First-principles data

We ran HSE06 ΔSCF on a Hf atom (bonded to 1 H at 2.06 Å and 7 O at 2.08 to 2.48 Å; bonded to the added H; 4.0 Å into the monoclinic HfO2 from the interface) at interstitial H (charge -1; 4.2 Å into the monoclinic HfO2 from the interface) in a stack of monoclinic-phase (001) HfO$_2$ on top of a-SiO$_2$ (remark: atoms' shifts narrowly missed their lab check; one small model of the interface; the frozen core made Hf's shifts 21% too large in test molecules) and found that its shift in the hafnium 4f binding energy from its average in the interior of the monoclinic HfO$_2$ in the structure without the defect is -0.26 eV.